| crystal | symmetry | system | theory | remark | result |
|---|---|---|---|---|---|
| reactant complex of the gas-phase reaction MoO2Br2 + Si(NH2)(OSiH3)3 → MoO2(NHSi(OSiH3)3)Br + HBr | - | singlet; second reactant: a molecular model of an amino group on oxide; surface modeled: silicon oxynitride | PW6B95-D3(BJ)//ωB97X-D3(BJ) | not checked against measurements | enthalpy at 298 K relative to the separated reactants -88.8 kJ/mol |
| polar dissociation of an isolated MoF4(NH2) molecule to MoF4⁻ and NH2⁺ by electron impact | - | - | r2SCAN-D4//ωB97X-D3(BJ) | not checked against measurements | thermochemical threshold energy at 0 K 12.00 eV |
| Si–N bond cleavage by aqueous NH2O⁻ in the silicon nitride cluster model SiF3-N(SiH3)2 | - | 3 extra explicit H2O, [etchant] = 1 M, associative pathway | ωB97M-V/C-PCM//B3LYP-D4 | this method missed its lab check; the change with temperature is unreliable; rough, as its top isn't a saddle; ωB97M-V's Si-N barriers are far below those from measured etch rates | log10 of the Eyring rate per bond in s⁻¹ (80 °C, 1 mol/L of etchant) -39.0 |
| NbI4 | Cmc21 | - | RPBE//rev-vdW-DF2 | not checked against measurements | formation energy (from solid Nb and I₂ gas) -0.4 eV/atom |